| Compound | Case | Theory | Remark | q (E_VBM ≤ EF ≤ E_CBM, Al0.25Ga0.75N) [e] |
|---|---|---|---|---|
| gallium dangling bond back-bonded to three N atoms with an Cl atom added, near the interface of SiO2 on the polar faces of Al0.25Ga0.75N | 0.6 Å inside Al0.25Ga0.75N from interface 1, where its (0001) metal face meets SiO2 | HISS | one site in one model; shallow levels aren't counted; a lower structure may be missing; the passivant doesn't stay bonded at the defect; the defect moves or rebonds away from this site | 0.00 |